YAg2Ga (P63/mmc); r2SCAN; C11 134 GPa; C12 80.9 GPa; C13 56.7 GPa; C33 137 GPa; C44 28.6 GPa
ordered Zn2Ga2.5Al0.5 (P-1); r2SCAN; C24 -15.4 GPa; C25 -0.5 GPa; C26 -13.6 GPa; C34 -14.1 GPa; C35 15.9 GPa; C36 -5.3 GPa
Ga2ScY2 (C2/m); r2SCAN; C44 53.3 GPa; C55 52.0 GPa; C66 58.0 GPa; C15 -1.2 GPa; C25 4.9 GPa; C35 -3.4 GPa
C6H22N4OS3Sn (P-1); r2SCAN+rVV10; C45 2.4 GPa; C46 1.8 GPa; C56 -0.1 GPa